Calculated properties

formula	space group	case	theory	remark	result
gas-phase dissociative electron attachment e⁻ + GeHEt2 → GeEt2 + H⁻	-	-	ωB97M-V//ωB97X-D3(BJ)	not checked against measurements	0 K thermochemical threshold energy 1.50 eV
diamond-cubic Ge	Fd-3m	As on Ge's site next to interstitial O, at the measured lattice, charge +1	r2SCAN	such values missed their lab check; one k-point can split like atoms by about 0.3 eV	initial-state Ge 2p core-level binding energy shift relative to the pristine crystal for an atom 3.6 Å from the defect center (higher value of 2 inequivalent site types at that distance) 0.28 eV; Ge 2p binding energy shift from the defect-free crystal in the initial-state approximation, for one atom 3.7 Å from the defect centre (lower value of 2 site types at this distance) 0.28 eV; initial-state Ge 2p core-level binding energy shift relative to the pristine crystal for an atom 3.7 Å from the defect center (higher value of 2 inequivalent site types at that distance) 0.43 eV; defect-induced change in the 2p binding energy of one germanium atom 3.9 Å from the center of the defect (initial-state model, relative to the perfect crystal) -0.02 eV; defect-induced change in the 2p binding energy of one germanium atom 4.0 Å from the center of the defect (initial-state model, relative to the perfect crystal) 0.00 eV; defect-induced change in the 2p binding energy of one germanium atom 4.3 Å from the center of the defect (initial-state model, relative to the perfect crystal) 0.24 eV